{"formula": "K3Sc2V3O12", "sg": "No. 230", "xc": "PBEsol, of the electrons alone, at long wavelengths", "RI": 2.020, "birefringence": 0.000}
{"formula": "Rb2CuRhBr6", "sg": "No. 79", "xc": "r²SCAN, of the electrons alone", "RI": 2.915, "birefringence": 0.684}
{"formula": "NaLiBeF4", "sg": "No. 62", "xc": "r²SCAN, of the electrons alone, at long wavelengths", "RI": 1.343, "birefringence": 0.010}
{"formula": "TlZn(CN)3", "sg": "No. 167", "xc": "r²SCAN, of the electrons alone, at long wavelengths", "RI": 1.606, "birefringence": 0.175}
{"formula": "alpha-quartz-type BAsO4", "xc": "r²SCAN, of the electrons alone, at long wavelengths", "RI": 1.752, "birefringence": 0.036, "lab value": "BAsO4 (tetragonal, I-4): refractive index = 1.68 (at 589 nm)"}
{"formula": "KNa3Cl4", "sg": "No. 221", "xc": "r²SCAN, of the electrons alone, at long wavelengths", "RI": 1.535, "birefringence": 0.000}
{"formula": "YNbO4", "sg": "I41/amd", "xc": "r²SCAN, of the electrons alone, at long wavelengths", "RI": 1.942, "birefringence": 0.146}
{"formula": "TeCl", "sg": "No. 12", "xc": "r²SCAN, of the electrons alone, at long wavelengths", "RI": 2.892, "birefringence": 0.986}